| compound | system | method | remark | result |
|---|---|---|---|---|
| scission of surface-bound Ru(PF2)2(PF3)2 into surface-bound Ru(PF2)2(PF3) and PF3 on Ru(0001) | - | r2SCAN+rVV10//rev-vdW-DF2 | the same calculation in rev-vdW-DF2 missed its lab check | reaction barrier measured from the adsorbed reactant 0.57 eV |
| clean C54-TiSi2(001) | surface Ti atom (bonded to 8 Si, and to O of the adsorbate; 0.1 Å above the adsorbate-free surface's top heavy atom) beside intact adsorbed O2, 0.64 nm⁻² coverage | r2SCAN ΔSCF on r2SCAN+rVV10 geometries | its lab check passed, but had no case like this; the thin slab distorts; the surface is metastable, as it has a lower form; its calibration, in a metal, may not carry over; at best metastable, as a reacted form is lower | binding energy E_b of the titanium 2p3/2 level with respect to the Fermi energy after calibration to one experimental line 454.19 eV |